Calculated properties

Calculations on K2NbCl2Br4 (C2/m) (at 0.5 GPa) with r²SCAN yield a lattice constant a of 12.13 Å, a lattice constant b of 7.364 Å, a lattice constant c of 7.487 Å, a density of 3.529 g/cm³, a mean distance to the nearest neighbour of 2.657 Å and a shortest distance from K to its first shell of neighbours of 3.216 Å. Calculations on monoclinic Ni₃Au₃Sn₂ (Pm, No. 6) (under biaxial strain of +0.8% in the (001) plane) with r²SCAN yield a lattice constant a of 5.570 Å, a lattice constant b of 4.251 Å, a lattice constant c of 5.561 Å, a density of 13.21 g/cm³, a mean distance to the nearest neighbour of 2.625 Å and a shortest distance from Sn to its first shell of neighbours of 2.559 Å.